First-principles data

r²SCAN predicts that a nitrogen interstitial in V2AlC (#194) (in equilibrium with NH3 and H2 at 1 bar each, compound phases excluded) (remark: not checked against measurements; beyond the dilute limit, so only a formal value) has a log₁₀ ceq (dissolved N atoms per host atom, T = 100 °C) of 2.1, a log₁₀ ceq (dissolved N atoms per host atom, T = 400 °C) of 1.4 and a log₁₀ ceq (dissolved N atoms per host atom, T = 800 °C) of 1.3.